Computed values

| Compound | Case | Method | Remark | Result |
|---|---|---|---|---|
| interstitial O2 in a-InGaZnO4 (cooling rate 270 K/ps) | site beside a cavity, triplet O2 when q = 0, metal-bonded through only one O, O–In bond length 2.59 Å | HISS | a learned potential made the glass; not checked against measurements, and a related check on crystals missed; one site in one model | effective Hubbard correlation energy U of the defect 1.06 eV |
| C vacancy near the interface of SiO2 on 4H-SiC(11-20) | in 4H-SiC, 3.8 Å from interface 1, site coordinated by 4 Si | HISS | one site in one model; the same calculation in HSE06 missed its lab check | disproportionation energy U_eff for 2 D^q → D^(q+1) + D^(q−1), q = +1 0.18 eV; disproportionation energy U_eff for 2 D^q → D^(q+1) + D^(q−1), q = 0 1.26 eV; disproportionation energy U_eff for 2 D^q → D^(q+1) + D^(q−1), q = -1 -0.01 eV |
| near-interface Si dangling bond with three O back-bonds at SiO2/Si(110) | a-SiO2 side of interface 2, d = 4.3 Å | HISS | one site in one model; the same calculation in HSE06 missed its lab check | disproportionation energy U_eff for 2 D^q → D^(q+1) + D^(q−1), q = 0 1.32 eV |